First-principles data

* reaction Rh(C2H4)2(acac)* → Rh(C2H4)2* + acac* on Rh(111) precovered with 5.7 NH per nm², 1.57 nm² cell, acac: acetylacetonate: harmonic transition-state theory on optB88-vdW//rev-vdW-DF2 (remark: the same calculation in rev-vdW-DF2 missed its lab check on clean surfaces' barriers; the barrier may be far too high, as the path may not begin at the reactant's lowest pose; may be too fast, as any rise to the separated fragments isn't counted) log10 of the forward rate constant in s⁻¹ at 200 °C 0.0, log10 of the forward rate constant in s⁻¹ at 300 °C 2.0, log10 of the forward rate constant in s⁻¹ at 400 °C 3.4